Simulation summary

- CrSbS3 (Pnma): r²SCAN bulk modulus B 40 GPa
- CrVO4-type TiSiO4: r²SCAN bulk modulus B 126 GPa
- Zr2CN (R-3m): PBE bulk modulus B 237 GPa
- Zr4NiGa (I422): r²SCAN bulk modulus B 117 GPa